Calculated properties

Within SevenNet-l3i5 (machine-learned potential), InZr3N4 [Pm-3m, No. 221] is found to have a min. optical phonon freq. at Γ (imag. as negative) of 122.5 1/cm.